Computed values

At the r²SCAN level, HfCoPt6 (Fm-3m) shows a K0 of 243 GPa. According to r²SCAN, Mg2OSe (Pmmn) has a K0 of 90 GPa. At the r²SCAN level, Pt₂Ru₄Zr₃Hf₂ (#139) shows a K0 of 196 GPa. At the r²SCAN level, RbSr2La2BiCu3O10 (P-1) shows a K0 of 59 GPa. According to r²SCAN+rVV10, Sr3Lu2Si3O12 (Ia-3d) has a K0 of 134 GPa. According to r²SCAN+rVV10, Sn₂TlMg₂As₅ (#20) has a K0 of 39 GPa. According to r²SCAN, BeNiNb₈Si₂ (#89) has a K0 of 196 GPa. At the r²SCAN level, ScTi4N4 (C2/m) shows a K0 of 225 GPa. According to r²SCAN+rVV10, ThHf2N4 (Pnma) has a K0 of 215 GPa. At the r²SCAN level, La2Ni2S (R-3m) shows a K0 of 83 GPa. At the r²SCAN level, MoRhBaKO₆ (#216) shows a K0 of 177 GPa. At the r²SCAN level, CsPb3O6 (Cmcm) shows a K0 of 38 GPa. At the r²SCAN level, Th₂Ge₃Te (#40) shows a K0 of 82 GPa. At the r²SCAN level, Be₂AsN₃ (#36) shows a K0 of 203 GPa. According to r²SCAN, PbBi₆O₂₀S₃ (#2) has a K0 of 110 GPa. According to r²SCAN, WFeN₂ (#186) has a K0 of 282 GPa. According to r²SCAN, RbAuO (I4/mmm) has a K0 of 31 GPa. According to r²SCAN, MgZn4Se5 (Pmn21) has a K0 of 63 GPa. According to r²SCAN, Li6ThZr2N6 (P-31m) has a K0 of 135 GPa. According to r²SCAN, SnBaS₂ (#14) has a K0 of 30 GPa. At the r²SCAN+rVV10 level, NaLaTi2Bi2O2 (P4/nmm) shows a K0 of 68 GPa. According to r²SCAN, Ir₂FeMg₂ (#129) has a K0 of 115 GPa. At the r²SCAN level, Fe (Pmmm) shows a K0 of 165 GPa. Experimentally, Fe (bcc, Im-3m) has a bulk modulus of 173 GPa. According to r²SCAN, SrHfN2 (Pna21) has a K0 of 100 GPa.